DFT results

When Ca2TiSnO6 (P4/mmm) (at 3 GPa) is calculated with r2SCAN (remark: doubtful), the hole mass (harmonic mean over directions) is 1.135 m_e. When Zr₉Fe₆CoIn₁₄ (Fm-3m) is calculated with PBE, the lattice constant a is 13.36 Å.